DFT results

wurtzite ZnS (P6_3mc, no. 186), N_{S} center, in the growth that favours it most; r2SCAN with HSE06 band edges (remark: further charges may be stable); defect formation energy at mid-gap 1.48 eV
AgAuTeSe3 (P21/m), interstitial H, in the growth that favours it most; r2SCAN+rVV10 with HSE06 band edges; defect formation energy at mid-gap 1.28 eV
Ag6Mo10O33 (P-1, no. 2), C_{O} center, site 2i at 0.19 0.18 0.52, in equilibrium with the phases into which the crystal would decompose; r2SCAN with HSE06 band edges; defect formation energy at mid-gap 7.10 eV
RbCdCl3 (Pnma, no. 62), Cd_{Rb} center, in the growth that favours it most; r2SCAN+rVV10 with HSE06 band edges; defect formation energy at mid-gap 0.07 eV
BiInO3 (Pna2_1, no. 33), Sn_{In} center, in the growth that favours it most; r2SCAN with HSE06 band edges (remark: further charges may be stable); defect formation energy at mid-gap 0.17 eV
BaHgSe2 (Pmc2_1, no. 26), Li_{Hg} center, site 2b at 0.5 0.14 0.51, in the growth that favours it most; r2SCAN+rVV10 with HSE06 band edges; defect formation energy at mid-gap 0.43 eV
RbYS2 (R-3m, no. 166), Ba_{Rb} center, in the growth that favours it most; r2SCAN+rVV10 with HSE06 band edges; defect formation energy at mid-gap -0.92 eV
ThNBr (P4/nmm, no. 129), Nb_{Th} center, in the growth that favours it most; r2SCAN+rVV10 with HSE06 band edges; defect formation energy at mid-gap 1.50 eV
Ca4As3 (Pbam, no. 55), Se_{As} center, site 8i at 0.16 0.18 0.23, in the growth that favours it most; r2SCAN+rVV10 with HSE06 band edges (remark: further charges may be stable); defect formation energy at mid-gap 0.39 eV
CuP10 (P-1), Ge on P's site, site 2i at 0.5 0.63 0.25, in the growth that favours it most; r2SCAN+rVV10 with HSE06 band edges; defect formation energy at mid-gap 0.62 eV
Ag2BeSiSe4 (I-4, no. 82), Ni_{Be} center, in the growth that favours it most; r2SCAN with HSE06 band edges; defect formation energy at mid-gap 0.27 eV
CaGe4O9 (C2, no. 5), Pm_{Ca} center, in the growth that favours it most; r2SCAN with HSE06 band edges; defect formation energy at mid-gap -0.94 eV
hexagonal BN, P_{N} center, in the growth that favours it most; r2SCAN+rVV10 with HSE06 band edges; defect formation energy at mid-gap 3.63 eV
TiSnO4 (I4_1md, no. 109), H_{i} center, in the growth that favours it most; r2SCAN with HSE06 band edges (remark: further charges may be stable); defect formation energy at mid-gap -0.32 eV
YSc2N3 (P-3m1, no. 164), Vac_{Sc} center, in the growth that favours it most; r2SCAN with HSE06 band edges (remark: further charges may be stable); defect formation energy at mid-gap 6.31 eV
2H-AgCoO2, Dy on Ag's site, in the growth that favours it most; r2SCAN with HSE06 band edges (remark: further charges may be stable); defect formation energy at mid-gap 4.90 eV